Computed values

Within r2SCAN meta-GGA, RhGeP [Pmn21, No. 31] is found to have a density of 7.25 g/cm³, an energy above competing phases of 55 meV/atom, a cohesive energy of 4.74 eV/atom and a states at Fermi level of 0.20 per eV per atom.

Helium in an interstitial position in ScHf2Ti6N11 [C2/m, No. 12] was studied in r2SCAN meta-GGA, where its binding energy of one added He atom equals -2.90 eV, its volume that one added He atom takes up equals 35.0 Å³ and its change of the cell's net moment with one He atom added equals 0.00 μB.

Within r2SCAN meta-GGA, helium in an interstitial position in Th7Co4Ge3Si6 [P-6, No. 174] is found to have a binding energy of one added He atom of -0.84 eV, a volume that one added He atom takes up of 4.0 Å³ and a change of the cell's net moment with one He atom added of 0.04 μB.

Within r2SCAN meta-GGA, Tl3PbAl7S13 [R3c, No. 161] is found to have a density of 3.62 g/cm³, an energy above competing phases of 4 meV/atom and a cohesive energy of 4.15 eV/atom.